Computed values

amorphous InGaZnO4 of low density (4.75 g/cm³), O atom (bonded to 1 In, 1 Ga and 1 Zn; 3.70 Å from the defect) at interstitial H (charge +1; as a hydroxyl; nearest metals Ga at 2.2 Å, Zn at 2.3 Å, Zn at 2.4 Å, In at 3.1 Å and Ga at 3.1 Å) by HSE06 on r²SCAN geometries (remark: such values missed their lab check; a learned potential made the glass; includes a lasting rearrangement of the glass) => ¹⁷O quadrupolar coupling constant C_Q 5.73 MHz